DFT results

trigonal KNaMnCl6 (potassium sodium manganese chloride) [P312, No. 149]
functional: r2SCAN
remark: doubtful
mean electron effective mass: 3.75 electron masses

TiCo [Pm-3m], -2.4% uniaxial strain along [111]
functional: PBEsol+SOC
remark: doubtful
net magnetic moment: 0.3 μB per atom

Mg2PbSnSe4 [P2/m]
functional: TASK
calculated band gap: 1.4 eV

Au2CuGa [P4/mmm]
functional: r2SCAN
formation energy: -0.1 eV per atom

cubic Ba2PtNiS6 (barium platinum nickel sulfide) [Fm-3m, No. 225]
functional: r2SCAN
formation energy: -0.9 eV per atom

rhombohedral Ti3V2 intermetallic [R-3m, No. 166]
functional: MACE-MPA-0 (machine-learned potential)
bulk modulus: 104 GPa

CrRuCo4Al2 [R-3m]
functional: HSE06
remark: doubtful: the cell isn't fully relaxed
net magnetic moment: 1.3 μB per atom

cubic BaYPt4 intermetallic [F-43m, No. 216]
functional: WC
formation energy: -0.9 eV per atom

NbIrCo2 [Amm2]
functional: r2SCAN
density of states within about 0.2 eV of the Fermi level: 0.732 states/eV per atom

SrMg2La [Fm-3m]
functional: WC
density of states within about 0.2 eV of the Fermi level: 1.079 states/eV per atom
mean Fermi velocity: 3.006 10⁵ m/s
shear modulus (Hill average): 17.82 GPa
Young's modulus (Hill average): 44.29 GPa
elastic constant C11: 40.14 GPa
elastic constant C12: 22.93 GPa

tetragonal Ti4TaC5 (titanium tantalum carbide) [I4/m, No. 87]
functional: PET-OMAD-S (machine-learned potential)
volume: 10 Å³ per atom

orthorhombic TaIrSi (tantalum iridium silicide) [Pnma, No. 62]
functional: PBEsol
bulk modulus: 278 GPa

YbCo2Ga2 [I4/mmm], -3% biaxial strain in the (001) plane
functional: mBEEF
volume: 15 Å³ per atom

rhombohedral RaPtCl6 (radium platinum chloride) [R-3m, No. 166]
functional: PBEsol
volume: 26 Å³ per atom

Li2Ti3VO8 [P4332]
functional: PBEsol
remark: not the ground state
elastic constant C44: 83.21 GPa
largest spin moment on one atom: 1.510 μB
Poisson's ratio (Hill average): 0.281
longitudinal speed of sound in a polycrystal: 7.595 km/s
transverse speed of sound in a polycrystal: 4.189 km/s
elastic Debye temperature: 640.4 K

TiNb3B4 [Pmm2]
functional: PET-OMat-S (machine-learned potential)
formation energy: -0.8 eV per atom

tetragonal RuBi4Br2 (ruthenium bismuth bromide) [I4/m, No. 87], ε_biax = +3% in the (110) plane
functional: r2SCAN+D3(BJ)
remark: doubtful: the cells may differ in a second way, such as a distortion that only some of them made, so their differences needn't come from the stated change
density: 8.027 g/cm³
strain normal to the (110) plane: -2.171 %

tetragonal Sr2IrPt3Al4 intermetallic [P-4m2, No. 115]
functional: HSE06
formation energy: -1.0 eV per atom

rhombohedral Al6Se3S2 [R-3m, No. 166]
functional: PBEsol
remark: doubtful: it relaxed to a cell whose proportions differ from the given one's by over 8%
formation energy: -0.4 eV per atom

trigonal ordered Ba0.5Sr0.5SeO4 [P-3m1, No. 164], cell parameters taken from BaSrS2O8
functional: DD-r2SCANH
calculated band gap: 8.2 eV

monoclinic WOCl2 [C2/m, No. 12], P = 3 GPa
functional: rev-vdW-DF2
density of states within about 0.2 eV of the Fermi level: 0.248 states/eV per atom

rhombohedral Ni2ZnSn4 intermetallic [R-3m, No. 166]
functional: LAK
density of states within about 0.2 eV of the Fermi level: 0.353 states/eV per atom

Na4CuP2 [R-3m]
functional: r2SCAN
volume: 24 Å³ per atom

ilmenite-type ZnSiO3, +2% biaxial (10-10) strain at constant perpendicular cell length
functional: HSE06
mean distance to the nearest neighbour: 1.826 Å
shortest distance from Zn to its first shell of neighbours: 1.986 Å
longest distance from Zn to its first shell of neighbours: 2.003 Å

monoclinic C2CuN2Se2 [C2/m, No. 12], P = 2 GPa
functional: HSE06+D3(BJ)
remark: doubtful
largest spin moment on one atom: 0.381 μB

orthorhombic MgCoGaO4 (magnesium cobalt gallium oxide) [Imma, No. 74]
functional: r2SCAN
onset of strong absorption (10 per μm): 2.940 eV
reflectance at 589 nm: 18.10 %
refractive index at 589 nm: 2.455
extinction coefficient at 589 nm: 0.233
refractive index at 193 nm: 1.267
extinction coefficient at 193 nm: 1.174

CuAl2-type FeGe2, +0.75% [001] uniaxial strain
functional: r2SCAN
net magnetic moment: 0.6 μB per atom

tetragonal Ti4RuAu intermetallic [P4/mmm, No. 123], +2.4% [001] uniaxial strain
functional: r2SCAN
reflectance at 589 nm: 59.91 %
refractive index at 589 nm: 3.829
extinction coefficient at 589 nm: 3.858
refractive index at 193 nm: 1.195
extinction coefficient at 193 nm: 2.438

tetragonal NiIrCu6 intermetallic [P4/mmm, No. 123]
functional: PET-OMat-S (machine-learned potential)
remark: without LO-TO splitting
highest zone-center phonon frequency: 244 cm⁻¹

anatase TiO2 [I41/amd], -1% uniaxial strain along [100]
functional: HSE06
remark: doubtful: two programs disagree under PBEsol
reflectance at 589 nm: 14.97 %
extinction coefficient at 193 nm: 1.125

hexagonal CeCu3B2 (cerium copper boride) [P6/mmm, No. 191]
functional: WC
calculated band gap: 0.0 eV

orthorhombic Sc5AsTe4 [Immm, No. 71]
functional: HSE06
volume: 24 Å³ per atom